- La₂H₅(110) surface (I4₁/amd, No. 141), 7.8 Å slab: PBEsol work function Φ 1.8 eV
- BaIn₄Ge₂ (P4₂/mnm, No. 136), substitutional Si impurity at the Ge site, 1 in every 8 substituted: r²SCAN substitution energy E_sub 0.4 eV
- Cu₂ZrSTe₂ (P-1, No. 2), neutral Te vacancy (4-fold site), 24 atoms per supercell, pure elements as reference: LDA (remark: doubtful: it includes the strain energy of another functional's geometry) E_form 3.6 eV
- germanium-III, substitutional Pb (site 1 of 2), 1 in every 48 substituted: vdW-DF2 calculated occupied-unoccupied gap 0.195 eV
- Pd₁₁SiIn₄ (Immm, No. 71), middle pair: PBEsol average DOS within approximately ±0.4 eV of the Fermi level 0.387 states/eV per atom
- BeSnSb₂, (110) thin film, approximately 11 Å thick, indexed in the ordered unit cell, with Bi on the outermost Sb sites: PBEsol work function Φ 4.3 eV
- VMoSb₄ (Cm, No. 8), substitutional Nb impurity at the Mo site, 1 in every 6 substituted: mBEEF (remark: doubtful: it includes the strain energy of another functional's geometry) substitution energy E_sub -0.8 eV
- ScZr2In3 (Cmmm): vdW-DF-cx average DOS within approximately ±0.2 eV of the Fermi level 0.803 states/eV per atom
- La₂Ni₂Au (Cmmm, No. 65): r2SCAN+rVV10 average DOS within approximately ±0.2 eV of the Fermi level 0.752 states/eV per atom
- Hf₅NbFe₄(110) surface (P4/mmm, No. 123), 8.8 Å slab: r²SCAN work function Φ 4.3 eV
- CaCu2Ga3 (P6/mmm): HISS average DOS within approximately ±0.4 eV of the Fermi level 0.196 states/eV per atom
- UIrSi₃(100) surface (I4mm, No. 107), 6.2 Å slab: LDA magnetic moment per atom 0.4 Bohr magnetons per atom
- La₃ScNi₈ (Cm, No. 8), neutral Ni vacancy (site 1 of 4), 36 atoms per supercell, pure elements as reference: HSE06 (remark: doubtful: it includes the strain energy of another functional's geometry) E_form 0.8 eV
- TiRh₃Au₅ (Imm2, No. 44): PET-OMat-S (machine-learned potential) E_form -0.2 eV/atom
- Sn₄SbP₂(10-11) surface (R-3m, No. 166), 7.0 Å slab: SevenNet-0 (machine-learned potential) surface formation energy 0.2 J/m^2
- Sr2MgRhO6 (I4/m), neutral Sr vacancy, 30-atom cell, from the pure elements: SevenNet-0 (machine-learned potential) (remark: not the ground state) E_form 8.2 eV